First-principles data

Crystal; Symmetry; System; Functional; Remark; Result
Cs4CuAgAs2; C2/m; -; GGA-PBEsol; -; "orientationally averaged effective hole mass (harmonic average) 0.949 m₀; G_Hill 6.22 GPa; VRH-averaged elastic modulus E 16.74 GPa; maximum phonon frequency at Γ (simulation cell) 264.0 cm^-1; enthalpy of mixing ΔH_mix from the Cmcm end members Cs2AgAs and Cs2CuAs 1.853 meV per atom; νH 0.347"
SnCs2Br4I2; I4/mmm, no. 139; -; GAM; doubtful; orientationally averaged effective hole mass (harmonic average) 1.130 m₀
ZnPb3STe3; Amm2, no. 38; -; GGA-PBEsol; -; "orientationally averaged effective hole mass (harmonic average) 0.256 m₀; G_Hill 17.24 GPa; VRH-averaged elastic modulus E 44.64 GPa; νH 0.295; aggregate compressional wave velocity VP 2.828 km s⁻¹; polycrystalline transverse sound velocity 1.526 km s⁻¹"
Ba2Nb2O7 (barium niobium oxide); C2/m, no. 12; -; r²SCAN; -; orientationally averaged effective hole mass (harmonic average) 2.761 m₀
Ag3InTiSe4 (silver indium titanium selenide); P-43m, no. 215; -; GGA-PBEsol; -; "orientationally averaged effective hole mass (harmonic average) 0.565 m₀; G_Hill 5.08 GPa; VRH-averaged elastic modulus E 14.60 GPa; elastic stiffness coefficient c11 57.76 GPa; elastic stiffness coefficient c12 30.16 GPa; elastic stiffness coefficient c44 2.20 GPa"
ordered SnS1.5Se0.5; Cm, no. 8; -; PBEsol+D3; doubtful; orientationally averaged effective hole mass (harmonic average) 0.578 m₀
MgBaSeSO8; R3, no. 146; -; GGA-PBEsol; -; "orientationally averaged effective hole mass (harmonic average) 2.682 m₀; G_Hill 32.55 GPa; VRH-averaged elastic modulus E 80.96 GPa; maximum phonon frequency at Γ (simulation cell) 1084 cm^-1; enthalpy of mixing ΔH_mix from the R-3 end members BaMgS2O8 and BaMgSe2O8 4.295 meV per atom; νH 0.244"
ordered MoS1.25Se0.5Te0.25; Pm, no. 6; freestanding sheet, N = 2 layers; HISS; doubtful; orientationally averaged effective hole mass (harmonic average) 0.513 m₀